| compound | case | functional | remark | result |
|---|---|---|---|---|
| Te substituting for S beside an empty S site in the other S sublayer of an unsupported 2H-MoS2 monolayer | - | HSE06 | may be a broken-symmetry spin state; such sites, shapes and spins missed their lab check | net spin magnetic moment (q = -1) 1 Bohr magnetons |
| otherwise hydrogen-covered (0001) face of 4H-SiC with bilayer steps | reaction H(g) + NH2* → NH* + H2(g) (abstraction by a radical) at a surface C atom at a step's edge, C-H at a neighbouring site, 2.62 nm² periodic surface cell | RPBE//r²SCAN+rVV10 | not checked against measurements | adsorption energy before reaction (negative if bound) 0.01 eV; ΔE_rxn from the separated reactants to the adsorbed products, prior to desorption -0.73 eV; energy required to desorb the gaseous product -0.02 eV |
| gas-phase reaction Ru(CO)4(PH3) → Ru(CO)3(PH3) + CO | - | a collision-limit estimate on ωB97M(2)//PBE0-D3(BJ) | not checked against measurements | upper-bound log10 k(p→∞) at 200 °C, with k in s⁻¹ 2.8 |
| one Br atom on free-standing graphene with a divacancy whose 4 rim atoms are replaced by N and O in turn | - | RPBE-D3(0) on r²SCAN+rVV10 geometries | r2SCAN+rVV10 missed the one such barrier measured; bonds of the sheet break open; partly strain, at r2SCAN+rVV10's lattice constant | ΔE from the free atom to the saddle point for through-sheet diffusion 1.98 eV; relative energy at the transition state for passing through the sheet (reference ½ Br2) 3.10 eV; energy at the transition state for passing through, with respect to adsorption on the pristine sheet 2.79 eV |